First-principles data

rearranged form of bare β-Ga2O3(010), then modified (O replaced by 2 F: 0.7 per nm²), recoil ejection of GaF from the surface, GaF incl. shared ligands, outward surface-normal kick, 3 Ga-O, 1 F-Ga surface bonds, Ga 0.53 Å below the top atom, 1.37 nm² cell, 0 K / r²SCAN molecular dynamics (remark: not checked against measurements) / estimated outward kinetic energy E<sub>k</sub> retained by GaF after ejection by a recoil of 16.23 eV: 3.13 eV